## the gas-phase dissociative ionization e⁻ + AcOMe → CH3OC(O)CH2⁺ (rearranged) + H + 2 e⁻, parent molecule: methyl acetate
CCSD(T)//ωB97X-D3(BJ) results
0 K thermochemical threshold energy: 12.66 eV

## diamond cubic Si [Fd-3m], interstitial Au, net spin 0 μB at charge +1 and 1 μB at charge 0
hybrid DFT (HSE06) results
remark: one charge is never the lowest (negative U); such energies were too low in their lab check
vertical electron photoionization energy of the defect in charge state 0: 0.30 eV
vertical emission energy for radiative hole capture at charge state 0: 0.84 eV

## a-InGaO (In:Ga = 1:2), Ga atom (bonded to 5 O; 3.39 Å from the defect) at interstitial H (charge -1; as a hydroxyl; nearest metals In at 2.6 Å, In at 2.8 Å, Ga at 2.9 Å, Ga at 3.0 Å and Ga at 3.4 Å)
HSE06 on r²SCAN geometries results
remark: such values missed their lab check; a learned potential made the glass; metals trap two of the electrons, and in HSE06 such forms are almost never as stable as charge +1; the sign means little, as η is near 1
⁷¹Ga QCC (C_Q): 13.5 MHz

## the gas-phase dissociation Al(iBu)Cl2 → AlCl2 + iBu
PBE0-D3(BJ)//ωB97X-D3(BJ) results
remark: not checked against measurements
bond cleavage energy at 0 K: 3.27 eV

## gaseous BeF2, name: beryllium difluoride
binary-encounter-Bethe (BEB) theory on Hartree-Fock orbitals with an ωB97M-V threshold results
remark: not checked against measurements; its ionization threshold is unsure
peak value of the total electron ionisation cross-section Q_ion: 3.48 Å²
electron energy E_max at peak ionization cross section: 114 eV

## incoming H atom adsorbed on Ir(211) with 5.5 H per nm² already on the surface, cell cross-section 1.82 nm^2
optB88-vdW//rev-vdW-DF2 results
remark: the same calculation in rev-vdW-DF2 missed its lab check on clean surfaces
formation energy with H₂(g) as the reference state: -0.38 eV

## gas-phase dissociative electron attachment e⁻ + V(vinyl)Cl3 → V(vinyl)Cl2⁻ (rearranged) + Cl
PBE0-D3(BJ)//ωB97X-D3(BJ) results
remark: not checked against measurements
0 K thermochemical threshold energy: 1.05 eV

## non-symmetric 82° GB on (-1 3 -2)_1/(-1 0 1)_2 in TiSi₂ (Strukturbericht C54), axis convention a < b < c
DFT (r2SCAN) results
remark: not checked against measurements; a lower structure may exist
grain-boundary energy γGB: 1.03 J/m^2

## transition state in the aqueous oxidation of the Ge-Ge bond of Ge(SiH3)2(OH)-GeH3 (a cluster model of SiGe) by H2O2, 3 further explicit waters, etchant at 1 mol/L, one-step oxidation; at this point: 2 Ge-O bonds form, Ge-Ge breaks, O-O breaks and 2 H transfers
B3LYP-D4/C-PCM results
germanium–germanium separation along the bond to the leaving group: 2.639 Å
imaginary frequency magnitude: 542 cm^-1
forming Ge–O bond distance: 2.320 Å
∠(forming bond, bond to LG): 57 degrees

## GaInZnO₄ [No. 160], gallium-site arsenic (AsGa), ordered host, 1×10²⁰ defects per cm³ in charge state +2, at 300 K, within the RTA, excluding free-carrier scattering
r²SCAN + T-matrix and Boltzmann transport results
remark: this method missed its lab check on dopants that give free carriers; the defect's scattering is probably a little low; the real, disordered material conducts heat much less well
frequency at which the cumulative κL reaches 50% of its total: 1.6 THz
phonon MFP at 50% thermal conductivity accumulation: 220 nm

## bare Ru(0001) surface, reaction RuO4 → RuO3* + O* at a full inhibitor layer of N,N-dimethylaniline (bound by PhNMe2 → C8H10N* + ½ H2; 1.9 per nm²), less one molecule per cell,, simulation cell cross-section 1.57 nm²
rev-vdW-DF2//r²SCAN+rVV10 results
remark: not checked against measurements; its electronic state is in doubt
reaction energy before product desorption, relative to the separated reactants: -5.04 eV

## amorphous In-Zn oxide (In:Zn = 1:2), In atom (with a share of the trapped electrons; neighbours O at 2.07, 2.18 and 2.22 Å; nearest metal In at 2.84 Å; 1.69 Å from the defect) at an O vacancy (charge 0; the missing O was bonded to 4 In; nearest metals In at 1.7 Å, In at 1.8 Å, In at 2.5 Å, Zn at 2.9 Å and In at 2.9 Å)
LAK on r²SCAN geometries results
remark: such values missed their lab check, which had only other elements; a learned potential made the glass; includes a lasting rearrangement of the glass
¹¹⁵In quadrupole coupling C_Q (eQV_zz/h): -353 MHz
EFG asymmetry parameter η: 0.83